DFT results

Br⁻ formation from gas-phase LaBr by electron attachment with loss of atomic La
functional: r2SCAN-D4//ωB97X-D3(BJ)
remark: not checked against measurements; includes a large, rough spin-orbit shift; a ground state's spin is unsure; an atom's spin-orbit lowering may be too small
0 K thermochemical threshold energy: 1.17 eV

gas-phase dissociative ionization e⁻ + SiH2(SMe2) → SiH2 + Me2S⁺ + 2 e⁻
functional: r2SCAN-D4//ωB97X-D3(BJ)
remark: not checked against measurements
0 K thermochemical threshold energy: 9.73 eV

the gas-phase dissociative electron attachment e⁻ + TiCpBr2 → TiCpBr + Br⁻
functional: B2GP-PLYP-D3(BJ)//ωB97X-D3(BJ)
remark: not checked against measurements
0 K thermochemical threshold energy: 0.62 eV

the gas-phase dissociative ionization e⁻ + ZrCl3(Me-amd) → ZrCl3 + Me-amd⁺ (rearranged) + 2 e⁻, Me-amd: N,N'-dimethylacetamidinato
functional: ωB97M-V//ωB97X-D3(BJ)
remark: not checked against measurements
0 K thermochemical threshold energy: 12.91 eV

the gas-phase dissociative ionization e⁻ + LaOCl → LaO⁺ + Cl + 2 e⁻
functional: r2SCAN-D4//ωB97X-D3(BJ)
remark: not checked against measurements
0 K thermochemical threshold energy: 10.20 eV

electron-impact dissociative attachment of CoHCl2 gas forming CoCl2 and H⁻
functional: B2GP-PLYP-D3(BJ)//ωB97X-D3(BJ)
remark: not checked against measurements; spin-contaminated
0 K thermochemical threshold energy: 0.32 eV

dissociative attachment process e + TaHF3 → H + TaF3⁻ in the gas phase
functional: B2GP-PLYP-D3(BJ)//ωB97X-D3(BJ)
remark: not checked against measurements
0 K thermochemical threshold energy: 1.79 eV

gas-phase dissociative electron attachment e⁻ + n-C3F7I → CF2ICF2 + CF3⁻, parent molecule: heptafluoro-1-iodopropane
functional: B2GP-PLYP-D3(BJ)//ωB97X-D3(BJ)
remark: not checked against measurements
0 K thermochemical threshold energy: 2.06 eV

gas-phase dissociative electron attachment e⁻ + MeOH → OCH3⁻ + H, parent molecule: methanol
functional: r2SCAN-D4//ωB97X-D3(BJ)
remark: not checked against measurements
0 K thermochemical threshold energy: 2.76 eV

gas-phase dissociative electron attachment e⁻ + Ti(vinyl)(OMe)3 → Ti(vinyl)(OMe)2⁻ + OCH3
functional: PBE0-D3(BJ)//ωB97X-D3(BJ)
remark: not checked against measurements; a ground state's spin is unsure
0 K thermochemical threshold energy: 3.69 eV

the gas-phase dissociative ionization e⁻ + MeCHO → CH2CHO⁺ (rearranged) + H + 2 e⁻, parent molecule: acetaldehyde
functional: B2GP-PLYP-D3(BJ)//ωB97X-D3(BJ)
remark: this method's mean absolute error is over its lab check's limit
0 K thermochemical threshold energy: 13.09 eV

gas-phase dissociative electron attachment e⁻ + SnCl(OMe) → SnCl + OCH3⁻
functional: B2GP-PLYP-D3(BJ)//ωB97X-D3(BJ)
remark: not checked against measurements
0 K thermochemical threshold energy: 2.00 eV

the gas-phase dissociative ionization e⁻ + Cr(CO)6 → Cr(CO)5⁺ + CO + 2 e⁻
functional: r2SCAN-D4//ωB97X-D3(BJ)
remark: the double hybrid and the other functionals disagree; a ground state's spin is unsure
0 K thermochemical threshold energy: 10.30 eV

loss of neutral OAc on electron ionization of gas-phase Ru(OAc) to leave Ru⁺ and 2 free electrons
functional: r2SCAN-D4//ωB97X-D3(BJ)
remark: not checked against measurements; an atom's spin-orbit lowering may be too small
0 K thermochemical threshold energy: 10.85 eV

gas-phase dissociative ionization e⁻ + Mg(NEt2)(OH) → Mg(OH) + NEt2⁺ (rearranged) + 2 e⁻
functional: ωB97M-V//ωB97X-D3(BJ)
remark: not checked against measurements
0 K thermochemical threshold energy: 8.14 eV

gas-phase ion-pair dissociation e⁻ + ScH2(NH2) → ScH(NH2)⁺ (rearranged) + H⁻ + e⁻
functional: ωB97M-V//ωB97X-D3(BJ)
remark: not checked against measurements; a ground state's spin is unsure
0 K thermochemical threshold energy: 8.71 eV

H⁻ formation from gaseous NH2I by electron-induced ion-pair dissociation, leaving NHI⁺
functional: CCSD(T)//ωB97X-D3(BJ)
remark: not checked against measurements; a ground state's spin is unsure
0 K thermochemical threshold energy: 12.85 eV

gas-phase ion-pair formation e⁻ + SiMe3Cl → SiMe3⁺ + Cl⁻ + e⁻
functional: PBE0-D3(BJ)//ωB97X-D3(BJ)
remark: not checked against measurements
0 K thermochemical threshold energy: 7.66 eV

ionizing collision of an electron with a free SiCl3Br molecule producing SiCl3 + Br⁺ + 2e
functional: B2GP-PLYP-D3(BJ)//ωB97X-D3(BJ)
remark: not checked against measurements
0 K thermochemical threshold energy: 15.54 eV

the gas-phase dissociative ionization e⁻ + RuH2Cl → RuH2 + Cl⁺ + 2 e⁻
functional: PBE0-D3(BJ)//ωB97X-D3(BJ)
remark: not checked against measurements; a species has a lower, rearranged form
0 K thermochemical threshold energy: 16.36 eV

O⁻ formation from gaseous HfOI2 by electron-induced ion-pair dissociation, leaving HfI2⁺
functional: ωB97M-V//ωB97X-D3(BJ)
remark: not checked against measurements
0 K thermochemical threshold energy: 13.28 eV

gas-phase dissociative ionization e⁻ + tBuNHNH2 → NHtBu + NH2⁺ + 2 e⁻, parent molecule: tert-butylhydrazine
functional: B2GP-PLYP-D3(BJ)//ωB97X-D3(BJ)
remark: this method's mean absolute error is over its lab check's limit
0 K thermochemical threshold energy: 13.69 eV

gas-phase dissociative ionization e⁻ + Hacac → CH3C(CH)OH⁺ (rearranged) + CH3CO + 2 e⁻, parent molecule: acetylacetone (enol)
functional: PBE0-D3(BJ)//ωB97X-D3(BJ)
0 K thermochemical threshold energy: 11.85 eV

gas-phase dissociative ionization e⁻ + SnMeCl → SnMe⁺ + Cl + 2 e⁻
functional: CCSD(T)//ωB97X-D3(BJ)
remark: not checked against measurements
0 K thermochemical threshold energy: 10.74 eV